At the TASK level, interstitial Ga near the interface of amorphous SiO2 on amorphous InGaZnO4 (model 2) (2.3 Å into the amorphous SiO2 from interface 2, bonded to 5 O at charge +3, bonded to 1 O at charge +1) (remark: one site in one model; one charge is only metastable; not converged with the cell's size; an unsure charge correction; its depth differs with its charge; the same calculation in HSE06 missed its lab check) shows a Fermi level above the amorphous InGaZnO<sub>4</sub> VBM at which charge states +3 and +2 have equal formation energy of 2.84 eV.